Simulation summary

formula & space group & case & functional & result \\
\hline
Li2PtGa & F-43m, #216 & (210) facet & r2SCAN meta-GGA & E_vac − EF 3.45 eV \\
Na2NbSbO6 & R-3, #148 & - & HSE06 hybrid DFT & calculated band-gap energy 4.94 eV \\